Cu₄KS₃ in P4/mmm, No. 123, crystal structure from r2SCAN by PBEsol + Boltzmann transport with a constant mean free path (remark: the same calculation in r2SCAN missed its lab check; so anisotropic that a polycrystal's value can lie far from the mean) => Hall carrier concentration nH at 295 K (from the magnitude of the mean RH) 0.602 ×10²² cm⁻³, ratio of Hall mobility to mean free path (in nm) at 295 K 3.51 cm²/Vs
RuSc₂Si₂ in C2/m, No. 12, r2SCAN-relaxed structure, b < c < a by PBEsol + Boltzmann transport with a constant mean free path (remark: the same calculation in r2SCAN missed its lab check; so anisotropic that a polycrystal's value can lie far from the mean) => Hall carrier concentration nH at 295 K (from the magnitude of the mean RH) 7.99 ×10²² cm⁻³, ratio of Hall mobility to mean free path (in nm) at 295 K 0.293 cm²/Vs
cubic Laves phase LaOs₂, crystal structure from r2SCAN by HSE06 + Boltzmann transport with a constant mean free path (remark: the same calculation in r2SCAN missed its lab check) => Hall carrier concentration nH at 295 K (from the magnitude of the mean RH) 2.81 ×10²² cm⁻³, ratio of Hall mobility to mean free path (in nm) at 295 K 1.90 cm²/Vs
Hg₄Ni in Im3̄m, No. 229, crystal structure from r2SCAN by r2SCAN+SOC + Boltzmann transport with a constant mean free path (remark: the same calculation in r2SCAN missed its lab check) => Hall carrier concentration nH at 295 K (from the magnitude of the mean RH) 0.919 ×10²² cm⁻³, ratio of Hall mobility to mean free path (in nm) at 295 K 2.58 cm²/Vs
Re₂Y in P6₃/mmc, No. 194, crystal structure from r2SCAN by r2SCAN+SOC + Boltzmann transport with a constant mean free path (remark: the same calculation in r2SCAN missed its lab check; the mean Hall coefficient's sign depends on the scattering that is assumed) => Hall carrier concentration nH at 295 K (from the magnitude of the mean RH) 14.4 ×10²² cm⁻³, ratio of Hall mobility to mean free path (in nm) at 295 K 0.288 cm²/Vs
cubic Laves phase LaRh₂, crystal structure from r2SCAN by r2SCAN+SOC + Boltzmann transport with a constant mean free path (remark: the same calculation in r2SCAN missed its lab check) => Hall carrier concentration nH at 295 K (from the magnitude of the mean RH) 2.47 ×10²² cm⁻³, ratio of Hall mobility to mean free path (in nm) at 295 K 1.39 cm²/Vs
CaLiSn in P6̄m2, No. 187, crystal structure from r2SCAN by r2SCAN+SOC + Boltzmann transport with a constant mean free path (remark: the same calculation in r2SCAN missed its lab check) => Hall carrier concentration nH at 295 K (from the magnitude of the mean RH) 0.406 ×10²² cm⁻³, ratio of Hall mobility to mean free path (in nm) at 295 K 4.16 cm²/Vs
Mo₂Ni₆P₃ in Pmmn, No. 59, r2SCAN-relaxed structure, a < c < b by r2SCAN+SOC + Boltzmann transport with a constant mean free path (remark: the same calculation in r2SCAN missed its lab check) => Hall carrier concentration nH at 295 K (from the magnitude of the mean RH) 1.18 ×10²² cm⁻³, ratio of Hall mobility to mean free path (in nm) at 295 K 2.32 cm²/Vs
KRh2As2 in I4/mmm, r2SCAN structure by PBEsol + Boltzmann transport with a constant mean free path (remark: the same calculation in r2SCAN missed its lab check; so anisotropic that a polycrystal's value can lie far from the mean) => Hall carrier concentration nH at 295 K (from the magnitude of the mean RH) 0.862 ×10²² cm⁻³, ratio of Hall mobility to mean free path (in nm) at 295 K 2.98 cm²/Vs
NbPRh in Pnma, No. 62, relaxed using the r2SCAN functional, b the shortest axis and c the longest by PBEsol + Boltzmann transport with a constant mean free path (remark: the same calculation in r2SCAN missed its lab check) => Hall carrier concentration nH at 295 K (from the magnitude of the mean RH) 2.39 ×10²² cm⁻³, ratio of Hall mobility to mean free path (in nm) at 295 K 1.62 cm²/Vs
HfRuSi in Ima2, No. 46, relaxed using the r2SCAN functional, c the shortest axis and b the longest by LAK + Boltzmann transport with a constant mean free path (remark: the same calculation in r2SCAN missed its lab check; so anisotropic that a polycrystal's value can lie far from the mean) => Hall carrier concentration nH at 295 K (from the magnitude of the mean RH) 1.20 ×10²² cm⁻³, ratio of Hall mobility to mean free path (in nm) at 295 K 1.62 cm²/Vs
Ge₂LiSr in Pnma, No. 62, relaxed using the r2SCAN functional, b the shortest axis and c the longest by HSE06 + Boltzmann transport with a constant mean free path (remark: the same calculation in r2SCAN missed its lab check; so anisotropic that a polycrystal's value can lie far from the mean) => Hall carrier concentration nH at 295 K (from the magnitude of the mean RH) 1.62 ×10²² cm⁻³, ratio of Hall mobility to mean free path (in nm) at 295 K 1.20 cm²/Vs
HfRhSi in Pnma, r2SCAN structure, axes b < a < c by LAK + Boltzmann transport with a constant mean free path (remark: the same calculation in r2SCAN missed its lab check) => Hall carrier concentration nH at 295 K (from the magnitude of the mean RH) 9.05 ×10²² cm⁻³, ratio of Hall mobility to mean free path (in nm) at 295 K 0.414 cm²/Vs
ScSn₂ in I4₁/amd, No. 141, crystal structure from r2SCAN by r2SCAN+SOC + Boltzmann transport with a constant mean free path (remark: the same calculation in r2SCAN missed its lab check; so anisotropic that a polycrystal's value can lie far from the mean) => Hall carrier concentration nH at 295 K (from the magnitude of the mean RH) 5.51 ×10²² cm⁻³, ratio of Hall mobility to mean free path (in nm) at 295 K 0.660 cm²/Vs
H₂Li₂Pd in I4/mmm, No. 139, crystal structure from r2SCAN by LAK + Boltzmann transport with a constant mean free path (remark: the same calculation in r2SCAN missed its lab check; so anisotropic that a polycrystal's value can lie far from the mean) => Hall carrier concentration nH at 295 K (from the magnitude of the mean RH) 0.845 ×10²² cm⁻³, ratio of Hall mobility to mean free path (in nm) at 295 K 1.80 cm²/Vs
NiAs2 in Pbca, r2SCAN structure, axes a < b < c by r2SCAN + Boltzmann transport with a constant mean free path (remark: this method missed its lab check; the bands' parts of the mean Hall coefficient nearly cancel, so unequal scattering could change even its sign) => Hall carrier concentration nH at 295 K (from the magnitude of the mean RH) 1.70 ×10²² cm⁻³, ratio of Hall mobility to mean free path (in nm) at 295 K 0.664 cm²/Vs
L21 Cu₂GaSc, crystal structure from r2SCAN by LAK + Boltzmann transport with a constant mean free path (remark: the same calculation in r2SCAN missed its lab check) => Hall carrier concentration nH at 295 K (from the magnitude of the mean RH) 2.30 ×10²² cm⁻³, ratio of Hall mobility to mean free path (in nm) at 295 K 1.98 cm²/Vs
Mo3Al2C in P4132, r2SCAN structure by PBEsol + Boltzmann transport with a constant mean free path (remark: the same calculation in r2SCAN missed its lab check) => Hall carrier concentration nH at 295 K (from the magnitude of the mean RH) 0.867 ×10²² cm⁻³, ratio of Hall mobility to mean free path (in nm) at 295 K 3.07 cm²/Vs
shandite-type Pb₂Rh₃S₂, crystal structure from r2SCAN by PBEsol + Boltzmann transport with a constant mean free path (remark: the same calculation in r2SCAN missed its lab check) => Hall carrier concentration nH at 295 K (from the magnitude of the mean RH) 1.23 ×10²² cm⁻³, ratio of Hall mobility to mean free path (in nm) at 295 K 2.38 cm²/Vs
SrIn4 in I4/mmm, r2SCAN structure by PBEsol + Boltzmann transport with a constant mean free path (remark: the same calculation in r2SCAN missed its lab check; so anisotropic that a polycrystal's value can lie far from the mean) => Hall carrier concentration nH at 295 K (from the magnitude of the mean RH) 3.07 ×10²² cm⁻³, ratio of Hall mobility to mean free path (in nm) at 295 K 0.750 cm²/Vs
AlMgSi in Pnma, No. 62, relaxed using the r2SCAN functional, b the shortest axis and c the longest by HSE06 + Boltzmann transport with a constant mean free path (remark: the same calculation in r2SCAN missed its lab check; so anisotropic that a polycrystal's value can lie far from the mean) => Hall carrier concentration nH at 295 K (from the magnitude of the mean RH) 4.08 ×10²² cm⁻³, ratio of Hall mobility to mean free path (in nm) at 295 K 1.03 cm²/Vs
Ni3Sn-type Ni₃Zr, crystal structure from r2SCAN by r2SCAN + Boltzmann transport with a constant mean free path (remark: this method missed its lab check; the bands' parts of the mean Hall coefficient nearly cancel, so unequal scattering could change even its sign; so anisotropic that a polycrystal's value can lie far from the mean) => Hall carrier concentration nH at 295 K (from the magnitude of the mean RH) 3.84 ×10²² cm⁻³, ratio of Hall mobility to mean free path (in nm) at 295 K 0.527 cm²/Vs
GeRuTi in Ima2, No. 46, relaxed using the r2SCAN functional, c the shortest axis and b the longest by r2SCAN+SOC + Boltzmann transport with a constant mean free path (remark: the same calculation in r2SCAN missed its lab check; so anisotropic that a polycrystal's value can lie far from the mean) => Hall carrier concentration nH at 295 K (from the magnitude of the mean RH) 3.70 ×10²² cm⁻³, ratio of Hall mobility to mean free path (in nm) at 295 K 0.396 cm²/Vs
Nb₆Sn₆Y in P6/mmm, No. 191, crystal structure from r2SCAN by LAK + Boltzmann transport with a constant mean free path (remark: the same calculation in r2SCAN missed its lab check) => Hall carrier concentration nH at 295 K (from the magnitude of the mean RH) 0.513 ×10²² cm⁻³, ratio of Hall mobility to mean free path (in nm) at 295 K 2.46 cm²/Vs
RuScSi in Pnma, No. 62, relaxed using the r2SCAN functional, b the shortest axis and c the longest by LAK + Boltzmann transport with a constant mean free path (remark: the same calculation in r2SCAN missed its lab check; so anisotropic that a polycrystal's value can lie far from the mean) => Hall carrier concentration nH at 295 K (from the magnitude of the mean RH) 1.57 ×10²² cm⁻³, ratio of Hall mobility to mean free path (in nm) at 295 K 2.90 cm²/Vs
Hf2S in P63/mmc, r2SCAN structure by HSE06 + Boltzmann transport with a constant mean free path (remark: the same calculation in r2SCAN missed its lab check) => Hall carrier concentration nH at 295 K (from the magnitude of the mean RH) 0.643 ×10²² cm⁻³, ratio of Hall mobility to mean free path (in nm) at 295 K 3.59 cm²/Vs
BaIn₂ in Imma, No. 74, crystal structure from r²SCAN, cell edges a, b, c in order of increasing length by r2SCAN + Boltzmann transport with a constant mean free path (remark: this method missed its lab check; the bands' parts of the mean Hall coefficient nearly cancel, so unequal scattering could change even its sign) => Hall carrier concentration nH at 295 K (from the magnitude of the mean RH) 0.653 ×10²² cm⁻³, ratio of Hall mobility to mean free path (in nm) at 295 K 1.55 cm²/Vs
B1 lanthanum monosulfide, crystal structure from r2SCAN by LAK + Boltzmann transport with a constant mean free path (remark: the same calculation in r2SCAN missed its lab check; without dispersion, so weakly bound layers or chains may lie too far apart) => Hall carrier concentration nH at 295 K (from the magnitude of the mean RH) 2.33 ×10²² cm⁻³, ratio of Hall mobility to mean free path (in nm) at 295 K 2.35 cm²/Vs
BaGa₂Pt₂ in P2₁/c, No. 14, r2SCAN-relaxed structure, b < c < a by LAK + Boltzmann transport with a constant mean free path (remark: the same calculation in r2SCAN missed its lab check; so anisotropic that a polycrystal's value can lie far from the mean) => Hall carrier concentration nH at 295 K (from the magnitude of the mean RH) 1.09 ×10²² cm⁻³, ratio of Hall mobility to mean free path (in nm) at 295 K 1.77 cm²/Vs
HgIn in R3̄m, No. 166, crystal structure from r2SCAN by PBEsol + Boltzmann transport with a constant mean free path (remark: the same calculation in r2SCAN missed its lab check) => Hall carrier concentration nH at 295 K (from the magnitude of the mean RH) 14.5 ×10²² cm⁻³, ratio of Hall mobility to mean free path (in nm) at 295 K 0.516 cm²/Vs
Ba3Sn5 in Cmcm, r2SCAN structure, axes b < a < c by HSE06 + Boltzmann transport with a constant mean free path (remark: the same calculation in r2SCAN missed its lab check) => Hall carrier concentration nH at 295 K (from the magnitude of the mean RH) 1.74 ×10²² cm⁻³, ratio of Hall mobility to mean free path (in nm) at 295 K 0.892 cm²/Vs
niobium tin carbide MAX phase, crystal structure from r2SCAN by r2SCAN+SOC + Boltzmann transport with a constant mean free path (remark: the same calculation in r2SCAN missed its lab check) => Hall carrier concentration nH at 295 K (from the magnitude of the mean RH) 2.95 ×10²² cm⁻³, ratio of Hall mobility to mean free path (in nm) at 295 K 1.81 cm²/Vs